DFT results

A surface N atom (bonded to 2 H and Si, and to Si of the adsorbate; donating an H bond to N; level with the adsorbate-free surface's top heavy atom) beside intact adsorbed SiCl4 on β-Si3N4(0001) with 6.0 NH2 and 6.0 NH per nm² (coverage 0.67 per nm²) was studied in r2SCAN ΔSCF on r2SCAN+rVV10 geometries (remark: its lab check passed, but had no case like this), where its N 1s binding energy (referenced to the vacuum level of the adsorbate-free surface, calibrated to one measured line) equals 403.41 eV, its nitrogen 1s core-electron binding energy shift (ΔCEBE) from the same level in the substrate equals 2.99 eV, its initial-state N 1s chemical shift referenced to the substrate signal equals 2.52 eV and its core-hole screening contribution to the N 1s BE shift relative to the substrate signal equals 0.47 eV.
An N atom (bonded to 2 C and Hf; one of 2 alike) of intact adsorbed Hf(NEtMe)4 on SiO2 (amorphous, dried, strained and exposed Si, free OH: 1.4/nm²) (adsorption density 0.69 nm⁻²) was studied in HSE06 ΔSCF on r2SCAN+rVV10 geometries (remark: its lab check passed, but had no case like this; one small patch, and a learned potential made the glass; the surface is metastable, as it has a lower form; at best metastable, as a reacted form is lower), where its N 1s binding energy (referenced to the vacuum level of the adsorbate-free surface, calibrated to one measured line) equals 403.13 eV.